{"formula": "amorphous InGaZnO4 quenched at 270 K/ps", "case": "O atom (bonded to 1 Ga and 3 Zn; 2.67 Å from the defect) at interstitial H (charge +1; as a hydroxyl; nearest metals Zn at 2.5 Å, Zn at 2.5 Å, In at 2.7 Å, Ga at 3.0 Å and Ga at 3.0 Å)", "xc": "HSE06 on r2SCAN geometries", "remark": "such values missed their lab check; a learned potential made the glass", "nuclear quadrupole coupling constant C_Q of ¹⁷O [MHz]": -1.76}